When Na2Ga2SiS6 (space group Fdd2, No. 43) is calculated with r2SCAN, the average Na Bader charge is 0.88 e, the average Ga Bader charge is 1.32 e, the average Si Bader charge is 2.72 e and the average S Bader charge is -1.19 e.

We ran r2SCAN+U on ZnFeF5 (space group P21/c) and found that its average Zn Bader charge is 1.55 e, its average Fe Bader charge is 2.17 e and its average F Bader charge is -0.74 e.